Simulation summary

gaseous RhCl(CO)2, 10 Pa in 100 Pa of N2; unimolecular rate theory on PBE0-D3(BJ) (remark: the same calculation in ωB97M-V missed its lab check on main-group rates; faster routes may be missing); log10 of an upper bound on the summed rates of all one-step unimolecular decomposition channels in s⁻¹ at 100 °C: -13.1; log10 of an upper bound on the summed rates of all one-step unimolecular decomposition channels in s⁻¹ at 200 °C: -6.4; log10 of an upper bound on the summed rates of all one-step unimolecular decomposition channels in s⁻¹ at 300 °C: -2.0; log10 of an upper bound on the summed rates of all one-step unimolecular decomposition channels in s⁻¹ at 400 °C: 1.1
Ga-for-Zr substitution in amorphous Zr₄₁Si₁₁N₄₈, unweighted average over sites; PBEsol on r²SCAN geometries (remark: not checked against measurements; a learned potential made the glass; sites were chosen for an easy hop of the host's atom); activation barrier for a jump into an adjacent vacant Zr site: 0.71 eV
the gas-phase ligand exchange Ti(CH3)Cl3 + BCl3 → TiCl4 + BCl2CH3; transition-state theory with Eckart tunneling on r²SCAN-D4//ωB97X-D3(BJ) (remark: not checked against measurements); log₁₀ of the second-order rate constant (cm³ molecule⁻¹ s⁻¹) in the infinite-pressure limit at 100 °C: -25.8; log₁₀ of the second-order rate constant (cm³ molecule⁻¹ s⁻¹) in the infinite-pressure limit at 200 °C: -23.6; log₁₀ of the second-order rate constant (cm³ molecule⁻¹ s⁻¹) in the infinite-pressure limit at 300 °C: -22.2; log₁₀ of the second-order rate constant (cm³ molecule⁻¹ s⁻¹) in the infinite-pressure limit at 400 °C: -21.1
the aqueous cleavage of the Si-O bond of Si(CH3)(OH)2-OSi(OH)3 (a cluster model of a low-k organosilicate) by HF with HCl, 3 further explicit waters, etchant at 1 mol/L, its parts already together, associative path; PBE0-D3(BJ)/SMD//B3LYP-D4 (remark: this method missed its lab check; in ωB97M-V/SMD it lies below a neighboring minimum, so is no barrier from that side); Gibbs free energy of TS3 (Si-O bond cleavage and H transfer) relative to the separated reactants at 25 °C: 40.8 kJ mol⁻¹
amorphous InGaZnO₄ (a-InGaZnO₄), O atom (bonded to 1 Ga and 2 Zn; to 1 In, 1 Ga and 1 Zn without the defect; 3.83 Å from the defect) at an O vacancy with one H 2.3 Å away (charge -1; as H on metal; the missing O was bonded to 1 In and 2 Ga; the metals nearest to the vacant site are Ga at 1.5 Å, Zn at 1.6 Å, Zn at 2.3 Å, Ga at 2.5 Å and Ga at 3.0 Å); DFT (r2SCAN) (remark: such values missed their lab check; a learned potential made the glass; metals trap two of the electrons, and in HSE06 such forms are almost never as stable as charge +1); ¹⁷O quadrupolar coupling constant C_Q: 4.51 MHz; asymmetry parameter of the nuclear quadrupole interaction: 0.75
MgO in Fm3̄m, cubic, N substituting for O paired with Na substituting for Mg (N_O–Na_Mg), charge +4, Cs symmetry, local vibrational mode: the 3rd highest of 3; RPBE at r²SCAN's lattice (remark: its lab check passed, but had no case like this); harmonic vibrational wavenumber: 750 cm⁻¹
amorphous Ga-Zn mixed oxide with a molar Ga-to-Zn ratio of 1:2, Ga atom (bonded to 4 O; 3.93 Å from the defect) at an O vacancy holding one H (charge -1; as H on metal; the missing O was bonded to 1 Ga and 2 Zn; nearest metals Zn at 1.3 Å, Zn at 2.0 Å, Ga at 2.7 Å, Ga at 3.2 Å and Ga at 3.4 Å); DFT (r2SCAN) (remark: such values missed their lab check; a learned potential made the glass; metals trap two of the electrons, and in HSE06 such forms are almost never as stable as charge +1; the sign means little, as η is near 1); NQCC C_Q for Ga-71: -16.9 MHz; asymmetry parameter of the nuclear quadrupole interaction: 0.99
aqueous reaction H2O + H16Ge10 (SMILES [GeH2]1[GeH]2[GeH2][GeH]3[GeH2][GeH]1[GeH2][GeH]([GeH2]2)[GeH2]3) → H18Ge10O (SMILES [OH][GeH]1[GeH2][GeH]2[GeH2][GeH]([GeH3])[GeH2][GeH]([GeH2]1)[GeH2]2), un-ionized molecules at 1 M in pure water, without explicit solvation; r²SCAN-D4/SMD//B3LYP-D4 (remark: checked against only a few measurements); ΔG_rxn at 25 °C: 51.9 kJ mol⁻¹
Ru_i in amorphous La₂Hf₂O₇, +2 charge state, Fermi level at the middle of the gap, averaged over supercells using the most stable site in each; r²SCAN+rVV10 on r²SCAN geometries (remark: not checked against measurements; a learned potential made the glass; the glass settled further in some cells); E_sol vs. bulk Ru: 2.51 eV; solution energy relative to a free Ru atom: -4.16 eV
Rh(CH2CHCHCH2)Cp adsorbed on Rh(111) precovered with 12.7 H per nm², simulation cell of 1.57 nm² in the surface plane; rev-vdW-DF2 (remark: this method missed its lab check on clean surfaces); formation energy (against Rh(CH2CHCHCH2)Cp(g)): -1.94 eV; ΔE_ads relative to the clean surface (positive = weaker adsorption): 0.89 eV
Ca adatom on a free-standing 1H-MoTe₂ monolayer with a V_Te2 column vacancy (top and bottom Te of the same column missing); HSE06+rVV10 on r²SCAN+rVV10 geometries (remark: the same calculation in r2SCAN+rVV10 missed its lab check); depth of the deepest binding site below the free-atom energy (positive if bound): 3.43 eV; ETS (through-sheet penetration, free atom = 0): -2.63 eV; energy of the most strongly bound site measured from the adatom state on the pristine sheet: -2.04 eV; transition-state energy of through-layer migration, adatom on the pristine layer as reference: -1.24 eV
aqueous cleavage of the Si-Si bond of SiH(OSiH3)2-SiH3 (a cluster model of silicon's native oxide) by HF2⁻ with NH4⁺, extra explicit H2O: 3, etchant: 1 mol/L, preassociated, mechanism: associative; LC-ωPBE-D3(BJ)/SMD//B3LYP-D4 (remark: this method missed its lab check; the change with temperature is unreliable; B3LYP-D4 and ωB97M-V disagree, so the saddle may be misplaced); log10 k (Eyring, per bond, k in s⁻¹, 80 °C, 1 M preassociated etchant): -1.7
amorphous In-Ga mixed oxide with a molar In-to-Ga ratio of 1:2, O atom (bonded to 1 In and 2 Ga; 3.63 Å from the defect) at an O vacancy (charge 0; the missing O was bonded to 3 In and 1 Ga; nearest metals In at 1.7 Å, Ga at 2.1 Å, In at 2.3 Å, In at 2.4 Å and Ga at 3.0 Å); DFT (r2SCAN) (remark: such values missed their lab check; a learned potential made the glass); ¹⁷O quadrupolar coupling constant C_Q: 4.26 MHz; asymmetry parameter of the nuclear quadrupole interaction: 0.29
α-quartz SiO₂(101̄0) surface with 7.6 vicinal silanols/nm², band of the Si-O stretch of OH bonded to Hf and Si (2 modes per cell) at the reacting site after the step O-H* + HfCl4 → O-HfCl3* + HCl, lateral cell size 1.3 nm²; r²SCAN+rVV10 (remark: such values missed their lab check in r2SCAN+rVV10; the product may have lower forms); intensity-weighted band centre (harmonic): 889 cm⁻¹; harmonic band position after H → D exchange: 886 cm⁻¹
diamond cubic Si in Fd-3m, Au on Si's site next to interstitial Mn, net spin 4 μB at charge 0 and 5 μB at charge -1; DD-r²SCAN (remark: such values missed their lab check); reorganisation energy λ for q = 0, starting at the q = -1 equilibrium geometry: 0.09 eV; Huang–Rhys factor for lattice relaxation after the charge-state change -1 → 0, evaluated in charge state 0: 4.5; effective phonon energy ħΩ in charge state 0, along the 0/-1 configuration coordinate: 20 meV; reorganisation energy λ for q = -1, starting at the q = 0 equilibrium geometry: 0.08 eV; Huang–Rhys factor for lattice relaxation after the charge-state change 0 → -1, evaluated in charge state -1: 4.4; effective phonon energy ħΩ in charge state -1, along the 0/-1 configuration coordinate: 19 meV
dissociation SiH₂Cl₂* → SiHCl₂* + H* on the Ni-terminated δ-Ni₂Si(100) surface (axis setting b < a < c) precovered with 22.9 Ni atoms per nm², simulation cell of 1.05 nm² in the surface plane; harmonic transition-state theory on optB88-vdW//rev-vdW-DF2 (remark: the same calculation in rev-vdW-DF2 missed its lab check on clean surfaces' barriers; an adsorbed state may be short-lived; it may split as it lands; the saddle is mainly another motion than the bond's breaking); 200 °C forward rate constant, log10(k/s⁻¹): 12.0; 300 °C forward rate constant, log10(k/s⁻¹): 12.1; 400 °C forward rate constant, log10(k/s⁻¹): 12.1